DFT results

Crystal & Symmetry & Method & Result \\
\hline
Ta3MnGa2C2 & P3m1 & r2SCAN & number of 5d electrons per tantalum atom in filled states 3.9; DOS-weighted average of E − EF over occupied Ta 5d states -3.76 eV; number of 3d electrons per manganese atom in filled states 5.5; DOS-weighted average of E − EF over occupied Mn 3d states -3.12 eV; number of 4s electrons per gallium atom in filled states 1.2; DOS-weighted average of E − EF over occupied Ga 4s states -6.89 eV \\
C₁₂H₂₄Ca₂N₆NiO₂₄ & P1̄ & r2SCAN+U+rVV10 & number of 3d electrons per nickel atom in filled states 8.2; centroid of the occupied Ni 3d PDOS (E_VBM = 0) -2.26 eV; number of 2p electrons per carbon atom in filled states 2.1; centroid of the occupied C 2p PDOS (E_VBM = 0) -5.58 eV; number of 2p electrons per oxygen atom in filled states 4.8; centroid of the occupied O 2p PDOS (E_VBM = 0) -3.83 eV \\
Ca₃H₅Br & Cmcm & r2SCAN & number of 1s electrons per hydrogen atom in filled states 1.7; centroid of the occupied H 1s PDOS (E_VBM = 0) -2.42 eV; number of 4p electrons per bromine atom in filled states 5.7; centroid of the occupied Br 4p PDOS (E_VBM = 0) -4.05 eV \\
Rb2PdSe16 & P-4b2 & r2SCAN+rVV10 & number of 4p electrons per rubidium atom in filled states 6.0; centroid of the occupied Rb 4p PDOS (E_VBM = 0) -11.35 eV; number of 4d electrons per palladium atom in filled states 9.1; centroid of the occupied Pd 4d PDOS (E_VBM = 0) -2.61 eV; number of 4p electrons per selenium atom in filled states 4.2; centroid of the occupied Se 4p PDOS (E_VBM = 0) -3.23 eV \\
InTi4S8 & F-43m & r2SCAN & number of 5s electrons per indium atom in filled states 1.0; DOS-weighted average of E − EF over occupied In 5s states -7.73 eV; number of 5p electrons per indium atom in filled states 1.5; number of 3d electrons per titanium atom in filled states 2.7; DOS-weighted average of E − EF over occupied Ti 3d states -3.06 eV; number of 3p electrons per sulfur atom in filled states 4.6 \\
Rb3Sc3PaTe8 & R-3m & r2SCAN+rVV10 & number of 4p electrons per rubidium atom in filled states 6.0; centroid of the occupied Rb 4p PDOS (E_VBM = 0) -12.14 eV; number of 3d electrons per scandium atom in filled states 1.6; number of 6d electrons per protactinium atom in filled states 2.5; number of 5f electrons per protactinium atom in filled states 1.8; centroid of the occupied Pa 5f PDOS (E_VBM = 0) -0.70 eV \\
CoLa₃Si₃ & P1̄ & r2SCAN & number of 5d electrons per lanthanum atom in filled states 2.3; DOS-weighted average of E − EF over occupied La 5d states -2.08 eV; number of 4f electrons per lanthanum atom in filled states 0.2; DOS-weighted average of E − EF over occupied La 4f states -1.59 eV; number of 3d electrons per cobalt atom in filled states 7.9; DOS-weighted average of E − EF over occupied Co 3d states -1.94 eV \\
K₂Mg₂S₃O₁₂ & P2₁3 & r2SCAN & number of 3p electrons per potassium atom in filled states 6.0; centroid of the occupied K 3p PDOS (E_VBM = 0) -11.28 eV; number of 3p electrons per sulfur atom in filled states 1.2; centroid of the occupied S 3p PDOS (E_VBM = 0) -6.09 eV; number of 2p electrons per oxygen atom in filled states 5.0; centroid of the occupied O 2p PDOS (E_VBM = 0) -2.78 eV \\
In₂Rh₃La & P6/mmm & r2SCAN & number of 5s electrons per indium atom in filled states 1.1; DOS-weighted average of E − EF over occupied In 5s states -6.11 eV; number of 5p electrons per indium atom in filled states 2.0; DOS-weighted average of E − EF over occupied In 5p states -3.04 eV \\
Zn₄AuCa₂Ge₃ & P4̄m2 & r2SCAN & number of 4p electrons per germanium atom in filled states 4.0; DOS-weighted average of E − EF over occupied Ge 4p states -3.01 eV \\
TlK₅Br₆ & C2/m & r2SCAN+rVV10 & number of 3p electrons per potassium atom in filled states 6.0; centroid of the occupied K 3p PDOS (E_VBM = 0) -12.15 eV; number of 6s electrons per thallium atom in filled states 1.9; centroid of the occupied Tl 6s PDOS (E_VBM = 0) -3.21 eV; number of 6p electrons per thallium atom in filled states 0.8; number of 4p electrons per bromine atom in filled states 5.7 \\
Ca2AlSn & P21/m & r2SCAN & number of 3p electrons per aluminum atom in filled states 2.9; DOS-weighted average of E − EF over occupied Al 3p states -1.57 eV; number of 5s electrons per tin atom in filled states 1.5; DOS-weighted average of E − EF over occupied Sn 5s states -7.31 eV; number of 5p electrons per tin atom in filled states 3.7; DOS-weighted average of E − EF over occupied Sn 5p states -2.00 eV \\
Sc3Hf2 & C2/c & r2SCAN & number of 3d electrons per scandium atom in filled states 1.8; DOS-weighted average of E − EF over occupied Sc 3d states -1.01 eV; number of 5d electrons per hafnium atom in filled states 3.2; DOS-weighted average of E − EF over occupied Hf 5d states -1.10 eV \\
Ga₂Tl₂Sb₂O₇ & P3̄m1 & r2SCAN & number of 6s electrons per thallium atom in filled states 1.8; centroid of the occupied Tl 6s PDOS (E_VBM = 0) -2.78 eV; number of 6p electrons per thallium atom in filled states 0.6; centroid of the occupied Tl 6p PDOS (E_VBM = 0) -2.48 eV; number of 4s electrons per gallium atom in filled states 0.5; centroid of the occupied Ga 4s PDOS (E_VBM = 0) -5.71 eV \\
ZrSc₃N₄ & Cmmm & r2SCAN & number of 3d electrons per scandium atom in filled states 1.5; DOS-weighted average of E − EF over occupied Sc 3d states -3.98 eV; number of 4d electrons per zirconium atom in filled states 2.2; DOS-weighted average of E − EF over occupied Zr 4d states -4.47 eV; number of 2p electrons per nitrogen atom in filled states 4.2; DOS-weighted average of E − EF over occupied N 2p states -4.25 eV \\
Rh₆HfAs₄ & P6̄m2 & r2SCAN & number of 5d electrons per hafnium atom in filled states 2.8; DOS-weighted average of E − EF over occupied Hf 5d states -3.26 eV; number of 4d electrons per rhodium atom in filled states 8.2; DOS-weighted average of E − EF over occupied Rh 4d states -3.03 eV; number of 4s electrons per arsenic atom in filled states 1.5; DOS-weighted average of E − EF over occupied As 4s states -12.66 eV \\
FeZrScSi₂ & C2/m & r2SCAN & number of 3d electrons per scandium atom in filled states 1.9; DOS-weighted average of E − EF over occupied Sc 3d states -2.07 eV; number of 4d electrons per zirconium atom in filled states 3.2; DOS-weighted average of E − EF over occupied Zr 4d states -1.86 eV; number of 3d electrons per iron atom in filled states 6.9; DOS-weighted average of E − EF over occupied Fe 3d states -2.26 eV \\
MgGdKSe₃ & Cmcm & r2SCAN+rVV10 & number of 3p electrons per potassium atom in filled states 6.0; centroid of the occupied K 3p PDOS (E_VBM = 0) -13.12 eV; number of 5d electrons per gadolinium atom in filled states 1.9; number of 4f electrons per gadolinium atom in filled states 7.1; centroid of the occupied Gd 4f PDOS (E_VBM = 0) -4.28 eV; number of 4p electrons per selenium atom in filled states 5.0 \\
MnCaP₂O₇ & P2₁/c & r2SCAN+U & number of 3d electrons per manganese atom in filled states 5.2; centroid of the occupied Mn 3d PDOS (E_VBM = 0) -1.86 eV; number of 3p electrons per phosphorus atom in filled states 1.1; centroid of the occupied P 3p PDOS (E_VBM = 0) -6.36 eV; number of 2p electrons per oxygen atom in filled states 5.1; centroid of the occupied O 2p PDOS (E_VBM = 0) -3.92 eV \\
hexagonal BiRb₃ & - & r2SCAN+rVV10 & number of 4p electrons per rubidium atom in filled states 6.0; centroid of the occupied Rb 4p PDOS (E_VBM = 0) -12.34 eV; number of 6s electrons per bismuth atom in filled states 1.8; centroid of the occupied Bi 6s PDOS (E_VBM = 0) -8.97 eV; number of 6p electrons per bismuth atom in filled states 4.7; centroid of the occupied Bi 6p PDOS (E_VBM = 0) -0.37 eV \\
thortveitite-type Mn₂As₂O₇ & - & r2SCAN+U & number of 3d electrons per manganese atom in filled states 5.1; centroid of the occupied Mn 3d PDOS (E_VBM = 0) -2.02 eV; number of 4s electrons per arsenic atom in filled states 0.5; centroid of the occupied As 4s PDOS (E_VBM = 0) -9.93 eV; number of 4p electrons per arsenic atom in filled states 1.2; centroid of the occupied As 4p PDOS (E_VBM = 0) -6.16 eV \\
HfMn₂Tl₃Te₆ & C2/m & r2SCAN+rVV10 & number of 6s electrons per thallium atom in filled states 1.9; DOS-weighted average of E − EF over occupied Tl 6s states -5.17 eV; number of 6p electrons per thallium atom in filled states 1.1; number of 3d electrons per manganese atom in filled states 5.4; DOS-weighted average of E − EF over occupied Mn 3d states -3.44 eV; number of 5d electrons per hafnium atom in filled states 2.7 \\
Ce5Mn2B6 & R-3m & r2SCAN & number of 2p electrons per boron atom in filled states 2.4; DOS-weighted average of E − EF over occupied B 2p states -4.43 eV \\
Sn₂In₃Ag & Cmmm & r2SCAN & number of 5s electrons per tin atom in filled states 1.6; DOS-weighted average of E − EF over occupied Sn 5s states -6.68 eV; number of 5p electrons per tin atom in filled states 2.4; DOS-weighted average of E − EF over occupied Sn 5p states -3.22 eV \\
WHf₆Sb₂ & P6̄2m & r2SCAN & number of 5p electrons per antimony atom in filled states 3.6; DOS-weighted average of E − EF over occupied Sb 5p states -3.92 eV \\
UTeF & P6̄m2 & r2SCAN & number of 5p electrons per tellurium atom in filled states 4.4; DOS-weighted average of E − EF over occupied Te 5p states -3.09 eV; number of 2p electrons per fluorine atom in filled states 5.5; DOS-weighted average of E − EF over occupied F 2p states -7.29 eV \\
SnCuPd₂ & Pmmn & r2SCAN & number of 4d electrons per palladium atom in filled states 9.4; DOS-weighted average of E − EF over occupied Pd 4d states -3.44 eV; number of 3d electrons per copper atom in filled states 9.8; DOS-weighted average of E − EF over occupied Cu 3d states -2.70 eV; number of 5s electrons per tin atom in filled states 1.4; DOS-weighted average of E − EF over occupied Sn 5s states -8.44 eV \\
NpPbCsO₆ & Imma & r2SCAN & number of 5p electrons per cesium atom in filled states 6.0; centroid of the occupied Cs 5p PDOS (E_VBM = 0) -6.51 eV; number of 6s electrons per lead atom in filled states 1.0; centroid of the occupied Pb 6s PDOS (E_VBM = 0) -6.83 eV; number of 6p electrons per lead atom in filled states 0.8; centroid of the occupied Pb 6p PDOS (E_VBM = 0) -3.43 eV \\
Sn₄ZnCu₃Sr₂ & P4̄m2 & r2SCAN & number of 5p electrons per tin atom in filled states 3.5; DOS-weighted average of E − EF over occupied Sn 5p states -2.63 eV \\
YLa₄Se₇ & Cm & r2SCAN+rVV10 & number of 5d electrons per lanthanum atom in filled states 1.8; number of 4f electrons per lanthanum atom in filled states 0.2; DOS-weighted average of E − EF over occupied La 4f states -3.07 eV; number of 4d electrons per yttrium atom in filled states 1.8; number of 4p electrons per selenium atom in filled states 4.6; DOS-weighted average of E − EF over occupied Se 4p states -3.77 eV \\
LaAsO₄ & I4₁/amd & r2SCAN & number of 4p electrons per arsenic atom in filled states 1.2; centroid of the occupied As 4p PDOS (E_VBM = 0) -4.11 eV; number of 2p electrons per oxygen atom in filled states 4.9; centroid of the occupied O 2p PDOS (E_VBM = 0) -1.75 eV \\
Hf5ZrZn6 & Immm & r2SCAN & number of 5d electrons per hafnium atom in filled states 3.6; DOS-weighted average of E − EF over occupied Hf 5d states -1.97 eV; number of 4d electrons per zirconium atom in filled states 3.5; DOS-weighted average of E − EF over occupied Zr 4d states -1.79 eV; number of 3d electrons per zinc atom in filled states 9.9; DOS-weighted average of E − EF over occupied Zn 3d states -7.42 eV \\